First-principles data

| compound | system | method | remark | reaction energy of the ligand's uptake [eV] |
|---|---|---|---|---|
| fluorinated monoclinic ZrO2(-111), with 18.0 F per nm² | reaction Zr* + PEt3(g) → Zr(PEt3)* at a top Zr atom (originally bonded to 6 F; already out on the surface, 6.4 Å from its lattice site), in a rebuilt form of the surface, 1.33 nm² cell | RPBE//r²SCAN+rVV10 | not checked against measurements; a state may be metastable; the surface has many rebuilt forms, and lower ones may exist; the surface is metastable, as it has a lower form | -0.25 |
| GaF$_{3}$(01$\bar{1}$2) surface at a six-coordinate site | reaction Ga(OCH3)2* + F* + CH3OH(g) → Ga(OCH3)3* + HF(g) at a top Ga atom (originally bonded to 6 F), 2.01 nm² cell | ωB97M-V//r²SCAN+rVV10 | not checked against measurements; a state may be metastable | 0.32 |
| amorphous AlF3 | reaction Al* + CO(g) → Al(CO)* at a top Al atom (originally bonded to 5 F), 1.39 nm² cell | RPBE//r²SCAN+rVV10 | not checked against measurements; a state may be metastable; one site of one small amorphous model | 0.03 |